Computed values

gas-phase reaction CF2C(OH)CHC(CF3)OH → CF3C(O)CHC(CF2)OH + H
functional: r²SCAN-D4//PBE0-D3(BJ)
remark: not checked against measurements
ΔHr(T = 298 K): 262.0 kJ/mol

the gas-phase oxidative addition RhH(PF3)3 + SiH4 → RhH2(SiH3)(PF3)3
functional: PBE0-D3(BJ)//ωB97X-D3(BJ)
remark: the same calculation in ωB97M-V missed its lab check on transition metals' reaction enthalpies
ΔHr(T = 298 K): -92.2 kJ/mol

abstraction reaction MoCl₄ + GeH₃ → MoCl₃ + GeH₃Cl in the gas phase
functional: CCSD(T)//ωB97X-D3(BJ)
remark: the same calculation in ωB97M-V missed its lab check on transition metals' reaction enthalpies
ΔHr(T = 298 K): -84.1 kJ/mol

the gas-phase ligand exchange ScBr3 + BCl3 → ScBr2Cl + BBrCl2
functional: r²SCAN-D4//ωB97X-D3(BJ)
remark: not checked against measurements
ΔHr(T = 298 K): 12.3 kJ/mol